Calculations on monoclinic WMo2S6 (space group Cm) with PBE0@PBE yield a calculated band gap of 2.00 eV.

With HSE03, we obtain for trigonal SnPtSe4 (space group P-3m1) a calculated band gap of 0.00 eV.

With HSE06@PBE, we obtain for rock-salt TlBr (space group Fm-3m) (+1.2% uniaxial strain along [001]) a calculated band gap of 2.54 eV. Experiment gives unstrained TlBr (CsCl structure, Pm-3m) a band gap of 2.66 eV (4.2 K, indirect, X6+ to R6-).

Calculations on orthorhombic Al4NPAs2 (space group Pmm2) with HSE03 yield a calculated band gap of 0.00 eV.

With DFT (PBE), we obtain for monoclinic Na3Bi2 (space group C2/c) a calculated band gap of 0.00 eV.

Calculations on wurtzite boron nitride with PBE0@PBE yield a calculated band gap of 7.24 eV. When BN (phase not stated) is measured, the band gap is 6.4 eV (300 K, indirect).

Calculations on a sheet of SbVSe4 (on the lattice of SbNbSe4) with DFT (PBE) yield a calculated band gap of 0.00 eV.

With vdW-DF2, we obtain for a sheet of WSeTe a calculated band gap of 0.00 eV.